Calculated properties

| formula | space group | method | remark | result |
|---|---|---|---|---|
| B8CuDy2O16 | P2_1/c | r2SCAN+U | 4f levels left out | calculated minimum direct band gap 2.94 eV |
| Ba2Fe3LaO8 | P4/mmm | HSE | - | calculated minimum direct band gap 2.68 eV |
| C2F6MgO6S2 | R-3 | HSE | - | calculated minimum direct band gap 9.03 eV; calculated fundamental gap including spin–orbit effects 8.98 eV |
| EuFNaNbO6Ti | Imma | HSE | - | calculated minimum direct band gap 2.37 eV |
| Ba9CN10Nb2O | P-1 | HSE | - | calculated minimum direct band gap 2.79 eV; calculated fundamental gap including spin–orbit effects 2.74 eV |
| NaOPS3Zn | P1 | HSE | - | calculated minimum direct band gap 4.55 eV; calculated fundamental gap including spin–orbit effects 4.40 eV |
| Rb4IrO4 | I4/m | HSE | - | calculated minimum direct band gap 2.45 eV |
| Cl6Cu2GeRb2 | C2/m | HSE | - | calculated minimum direct band gap 3.07 eV; calculated fundamental gap including spin–orbit effects 2.84 eV |